First-principles data

Calculations on ψ-Au3In2 (r2SCAN structure) with r2SCAN + spin-orbit coupling (remark: the lattice has imaginary phonons at 295 K in one or more functionals) yield a mean Fermi velocity of 11.8 ×10⁵ m/s.

With r2SCAN + spin-orbit coupling, we obtain for Th3P4-type La3Se4 (r2SCAN structure) (remark: without dispersion, so weakly bound layers or chains may lie too far apart) a mean Fermi velocity of 2.11 ×10⁵ m/s.

With GGA-PBEsol, we obtain for Pd2B (space group Pnnm) (r2SCAN structure, axes c < a < b) a mean Fermi velocity of 7.78 ×10⁵ m/s.

Calculations on HfRhSn (space group P-62m) (r2SCAN structure) with r2SCAN + spin-orbit coupling yield a mean Fermi velocity of 4.87 ×10⁵ m/s.

Calculations on ZrTi2O (space group Cmmm) (r2SCAN structure, axes c < a < b) with r²SCAN yield a mean Fermi velocity of 3.96 ×10⁵ m/s.

Calculations on Pd13Ga5 (space group C2/m) (r2SCAN structure, axes b < c < a) with LAK yield a mean Fermi velocity of 6.32 ×10⁵ m/s.

Calculations on 4H-Ag (r2SCAN structure) with HSE yield a mean Fermi velocity of 16.3 ×10⁵ m/s.

With LAK, we obtain for CaGa2Al2 (space group I4/mmm) (r2SCAN structure) a mean Fermi velocity of 8.29 ×10⁵ m/s.